Computed values

According to r2SCAN+rVV10, cubic ZrO$_2$(110) (distorted by relaxation) on top of rutile IrO$_2$(100) (remark: an idealized interface; this method failed its lab check) has a frozen-ion A/C of the interface of 2.4 m²/F and an EOT adder in the frozen-ion approximation of 0.8 Å.
According to r2SCAN with HSE06 band edges, a Sn$_3$Y gate electrode on amorphous HfO$_2$ (remark: a learned potential made the glass; doubtful) has a p-type barrier height of 4.28 eV.
At the HSE06 + SOC level, the interface of AlAsP (62.5% P) with AlP, (001) orientation, at the in-plane lattice constant of Al$_{0.9375}$Ga$_{0.0625}$P shows a conduction band offset of AlP with respect to AlAs$_{0.375}$P$_{0.625}$ of -0.031 eV, a valence band offset of AlAs$_{0.375}$P$_{0.625}$ with respect to AlP of 0.328 eV, a calculated bandgap of AlAs$_{0.375}$P$_{0.625}$ of 1.951 eV and a calculated bandgap of AlP of 2.248 eV.
According to r2SCAN+rVV10 with HSE06 band edges, P-3m1 Pr2O3(0001) on Cmcm BaCu4S3(010) (remark: 4f levels left out) has a valence band offset of Pr$_2$O$_3$ with respect to BaCu$_4$S$_3$ of -2.88 eV and a conduction band offset of Pr$_2$O$_3$ with respect to BaCu$_4$S$_3$ of 1.45 eV.
At the r2SCAN+rVV10 level, P4/nmm LaOF(001) on Fm-3m Pt(100) (remark: this method missed its lab check) shows a film electronic permittivity (out-of-plane) of 3.15.
At the r2SCAN+rVV10 with dielectric-dependent hybrid r2SCAN band edges level, cubic Ge(100)/cubic Si(100), lattice match 2 shows a valence band offset of Ge with respect to Si of 0.74 eV. When the interface of Si with Ge is measured, the valence band offset is 0.81 eV (Ge's edge is the higher, (001) face, pseudomorphic, Ge strained to cubic Si, in situ XPS).
At the r2SCAN+rVV10 level, Pd(111) on Nb2O5(111) (B-type pentoxide structure) shows an equilibrium interface separation d$_{eq}$ of 1.88 Å.
At the r2SCAN+rVV10 with HSE06 band edges level, Fm-3m ThO2(110) on Imma NiFe2O4(100) [spinel (110)] shows a valence band offset of ThO$_2$ with respect to NiFe$_2$O$_4$ of -1.17 eV and a conduction band offset of ThO$_2$ with respect to NiFe$_2$O$_4$ of 2.35 eV.
According to r2SCAN+rVV10, tetragonal TiAlN$_2$(001) [rock salt (100)] on top of cubic CdSe(110) has a shortest interatomic distance across the interface of 2.70 Å and a dipole potential step across the interface of -2.79 eV.
At the a dielectric-dependent hybrid + SOC level, the interface of PbZrO$_3$ with SrHf$_{0.5}$Sn$_{0.5}$O$_3$, (001) orientation, at the in-plane lattice constant of SrZrO$_3$ shows a valence band offset of PbZrO$_3$ with respect to SrHf$_{0.5}$Sn$_{0.5}$O$_3$ of 1.429 eV, a calculated bandgap of PbZrO$_3$ of 3.606 eV and a calculated bandgap of SrHf$_{0.5}$Sn$_{0.5}$O$_3$ of 6.576 eV.
According to HSE06 with r2SCAN's spin-orbit shift, a vertical PtTe$_2$/WSe$_2$ heterostructure of monolayers has a calculated bandgap of WSe$_2$ of 1.720 eV and a calculated bandgap of PtTe$_2$ of 0.646 eV.
According to r2SCAN+rVV10 with HSE06 band edges, hexagonal Pt$_2$B(0001) on top of cubic CrN(100) (remark: this method failed a lab check: a barrier's change between two metals on one substrate) has an n-type barrier height of 0.65 eV and a p-type barrier height of 0.97 eV.
According to r2SCAN+rVV10, hexagonal Si$_3$N$_4$(0001) on top of cubic CoSi$_2$(111) (remark: this method missed its lab check) has an out-of-plane static dielectric constant of the film material (bulk value) of 7.77 and an electronic contribution to the film material's bulk dielectric constant along the normal of 4.09.
According to r2SCAN+rVV10, fcc Rh(110) on top of skutterudite CoSb$_3$(110) has a shortest interatomic distance across the interface of 2.47 Å and a dipole potential step across the interface of 0.30 eV.
At the r2SCAN with hybrid band edges level, a film of amorphous La$_{0.5}$Tb$_{0.5}$O$_{1.09}$N$_{0.27}$ on Si (remark: a learned potential made the glass; this method failed its lab check; 4f levels left out) shows a conduction band offset of La$_{0.5}$Tb$_{0.5}$O$_{1.09}$N$_{0.27}$ with respect to Si of 1.072 eV and a valence band offset of Si with respect to La$_{0.5}$Tb$_{0.5}$O$_{1.09}$N$_{0.27}$ of 1.227 eV.
According to r2SCAN+rVV10 with HSE06 band edges, P2/c Lu2WO6(001) on I-42m Cu2HgGeS4(110) has a valence band offset of Lu$_2$WO$_6$ with respect to Cu$_2$HgGeS$_4$ of -2.19 eV and a conduction band offset of Lu$_2$WO$_6$ with respect to Cu$_2$HgGeS$_4$ of 1.47 eV.
According to r2SCAN+rVV10 with HSE06 band edges, a vertical WSeS/MoTeS heterostructure of monolayers has a conduction band offset of WSeS with respect to MoTeS of 0.726 eV.
According to r2SCAN, Ge(001)/NiGe(212) heterointerface with P atoms occupying Ge sites (0.78×10¹⁴ cm⁻²) (remark: the contact is strongly strained; the reference site may not be converged; an idealized interface; this method failed its lab check) has a solute segregation energy ΔE$_{seg}$ referenced to a bulk-like site in Ge of -1.12 eV and an energy of segregation to the interface from within NiGe of -0.19 eV.
At the r2SCAN+rVV10 with HSE06 band edges level, α-SeO$_2$(100)/zircon-type HfSiO$_4$(110) shows a valence band offset of SeO$_2$ with respect to HfSiO$_4$ of -0.05 eV and a conduction band offset of SeO$_2$ with respect to HfSiO$_4$ of -2.33 eV.
According to r2SCAN+rVV10, fergusonite GdNbO$_4$(010) on top of monoclinic Ta$_2$O$_5$(111) has a work of separation W$_{sep}$ of 1.28 J/m2, a shortest interatomic distance across the interface of 2.05 Å and a dipole potential step across the interface of -0.07 eV.
According to HSE06, Pt_Mo at the MoSi$_2$(110)/Si(111) interface (1.95×10¹⁴ cm⁻²) (remark: another sort of site lies lower; a nearly equal site gives another shift; this method puts another site lower; a lone dopant may differ; an idealized interface; the same calculation in r2SCAN failed its lab check) has a Schottky barrier height change for electrons relative to the clean interface of -0.11 eV.
According to r2SCAN+rVV10, monoclinic Al$_2$O$_3$(100) on top of zircon-type NbBO$_4$(110) has a work of separation W$_{sep}$ of 0.67 J/m2 and a shortest interatomic distance across the interface of 1.94 Å.
According to r2SCAN+rVV10, hexagonal Pt$_2$Si$_3$(0001) on top of X$_1$-La$_2$SiO$_5$(100) has a shortest interatomic distance across the interface of 1.73 Å and a dipole potential step across the interface of 2.36 eV.
At the r2SCAN+rVV10 level, tetragonal Si$_3$Ge(210) [diamond structure (310)] on top of orthorhombic GeS(100) shows a work of separation W$_{sep}$ of 0.71 J/m2, a shortest interatomic distance across the interface of 2.18 Å and a dipole potential step across the interface of 0.45 eV.